amorphous-phase InGaZnO4, O atom (neighbours Zn at 1.87 Å (which has 4 O), Zn at 2.01 Å (4 O), Zn at 2.07 Å (6 O), In at 2.14 Å (6 O); 2.59 Å from the defect) at interstitial H (charge 0; as H on metal; nearest metals Zn at 1.9 Å, In at 2.7 Å, Ga at 2.9 Å, Ga at 3.2 Å and In at 3.2 Å) by HSE06 on r²SCAN geometries (remark: a learned potential made the glass; the structure isn't a minimum in HSE06; this form is never the stable one in HSE06) → s-orbital spin population in the atom's PAW sphere 0.002 electrons, on-site p spin magnetisation within the PAW radius 0.040 electrons